Calculated properties

Formula	Space group	System	Theory	Result
monoclinic HfGe2SiO8	Pm	(001) plane strained biaxially by -1.6%	r2SCANh	calculated E_g 3.50 eV
cubic NbAl2	Fm-3m	-	PET-OMat-S (machine-learned potential)	cell volume per atom 20.4 Å³ per atom
rhombohedral PbHgTe2	R3m	(0001) plane strained biaxially by +1.2%	r2SCAN+D3(BJ)	cell volume per atom 38.7 Å³ per atom
Y2CdP2Br2	R3m	+0.75% biaxial strain in the (0001) plane	r²SCAN	calculated E_g 0.78 eV